Computed values

| Crystal | System | Method | Remark | Isotropic ¹⁷O hyperfine coupling [MHz] | Principal ¹⁷O hyperfine value (smallest in size) [MHz] | Principal ¹⁷O hyperfine value (middle in size) [MHz] | Principal ¹⁷O hyperfine value (largest in size) [MHz] |
|---|---|---|---|---|---|---|---|
| a-InGaZnO4 model prepared by cooling at 270 K/ps | O atom (neighbours Ga at 1.80 Å (which has 3 O), Zn at 1.94 Å (5 O), In at 2.11 Å (6 O); 2.75 Å from the defect) at an O vacancy (charge +1; the missing O was bonded to 1 In, 1 Ga and 2 Zn; nearest metals Ga at 1.8 Å, Zn at 2.1 Å, In at 2.3 Å, Zn at 2.7 Å and Ga at 3.5 Å) | LAK on r²SCAN geometries | not checked against measurements; a learned potential made the glass; it may ionize in a larger cell; this form is never the stable one in HSE06 | -48.3 | -33.9 | -34.2 | -76.8 |